DFT results

PbSnPt2Mg4Sr2 (Amm2) by PBEsol => density of electronic states g(E) within roughly 0.4 eV on either side of the Fermi level 0.563 states/eV per atom, maximum zone-centre phonon frequency ω_max of the modelled cell 275.6 cm-1, mixing enthalpy with respect to I4mm SrMg2PtSn and I4mm SrMg2PtPb 0.983 meV/atom
Zn6Cu2Ag2LuLa (Imm2), (010)-plane biaxial strain: -1.6% by PBEsol => density of electronic states g(E) within roughly 0.4 eV on either side of the Fermi level 0.438 states/eV per atom, strain energy per atom 4.903 meV/atom, average in-plane stress (σxx + σyy)/2 (tensile > 0) -3.041 GPa
Y3Lu3Ru4In2 (I4/mmm) by SOGGA => density of electronic states g(E) within roughly 0.4 eV on either side of the Fermi level 0.524 states/eV per atom
Cu3CrSe4 (P-43m) by r2SCAN => density of electronic states g(E) within roughly 0.4 eV on either side of the Fermi level 0.384 states/eV per atom, spin polarization near the Fermi level 58.20 %, maximum local spin moment 1.846 μB